DFT results

a free-standing (011) slab of monoclinic (P21/c) ZrO₂ with 8 cation layers (with 5 H2O taken up on each face per 38 Å² cell) was studied in r2SCAN+rVV10 (remark: not checked against measurements), where its diagonal component of the surface stress tensor along the 5.13 Å cell edge (tension positive) equals -1.46 N/m, its in-plane surface stress normal to the 5.13 Å lattice vector (positive = tensile) equals -0.07 N/m and its absolute off-diagonal component of the surface stress tensor, with one axis along the 5.13 Å cell edge equals 0.98 N/m.